tetragonal WCaPbBaO6 [I-4] by PBE (remark: doubtful: the cell and its end members may not have kept one structure) -> energy of mixing ΔE_mix (reference states: Ba2CaWO6 and Pb2CaWO6, both in space group I4/m) 0.357 meV per atom